1. Sc4Zn3Al in R-3m, (11-20) slab, slab thickness = 4.7 Å: HSE computed VBM–CBM gap 0.0 eV
2. VCoNi2Si5 in Imm2, (010) slab, slab thickness = 5.7 Å: HSE computed VBM–CBM gap 0.0 eV
3. RhGeTe in Pbca, (100) slab, slab thickness = 9.5 Å: HISS E_vac − E_CBM 4.8 eV
4. perovskite YGaO3, cadmium at the yttrium position (CdY), on 1 of 8 sublattice sites: WC (remark: doubtful: it includes the strain energy of another functional's geometry) substitutional energy 8.1 eV
5. Ti2Se3 in P21/m, neutral Se vacancy (3-fold site), 30-atom cell: r²SCAN density of states within about 0.4 eV of the Fermi energy 0.789 states/eV per atom
6. AgCuAl2Te4 in I-42m: SOGGA hole effective mass (harmonic mean over directions) 0.207 m₀, G_VRH 20.02 GPa, Young's modulus (Voigt–Reuss–Hill average) 53.69 GPa, single-crystal elastic constant C11 72.96 GPa, single-crystal elastic constant C12 48.83 GPa, single-crystal elastic constant C13 47.23 GPa
7. SrMnF6 in R-3m, (11-20) slab, slab thickness = 10.7 Å: GGA-PBEsol surface energy γ 0.2 J/m^2
8. Ca5ZnO6 in C2/m, (010) surface, 14.9 Å film: GGA-PBEsol VBM depth below vacuum 3.4 eV
9. L12-ordered Au3Cu, palladium at the copper position (PdCu), on 1 of 8 sublattice sites: r2SCAN+rVV10 density of states within about 0.4 eV of the Fermi energy 0.278 states/eV per atom
10. ZrCd in P4/nmm, neutral cadmium-on-zirconium antisite (CdZr), cadmium-rich, 36 atoms/cell: MS-B86bl (remark: doubtful: it includes the strain energy of another functional's geometry) formation energy E_f 0.0 eV
11. MgAgCu in P4/nmm: r²SCAN average volume per atom 16 Å³ per atom
12. Al5PSb4 in I-4, neutral aluminum-site vacancy (VAl) (next to 1 P and 3 Sb), supercell size: 40 atoms: PBEsol+D3(BJ) computed maximum bandgap in the neighbourhood of the Fermi energy 0.819 eV, computed gap between the highest occupied and lowest unoccupied levels 0.000 eV
13. KLa2TaO6 in C2/m: r2SCAN0 computed maximum bandgap in the neighbourhood of the Fermi energy 6.351 eV, computed gap between the highest occupied and lowest unoccupied levels 6.351 eV
14. Hf6C in P-31m: r2SCAN-L density of states within about 0.4 eV of the Fermi energy 0.762 states/eV per atom
15. Pb3S2I2, (110)-cut slab, approximately 12 Å thick, indexed in the ordered unit cell, with Sr on the outermost Pb sites: HSE E_vac − E_CBM 3.7 eV
16. Ba2Sc2O5 in P4/mmm: GW (G0W0 from HSE06) computed maximum bandgap in the neighbourhood of the Fermi energy 3.158 eV, computed gap between the highest occupied and lowest unoccupied levels 3.158 eV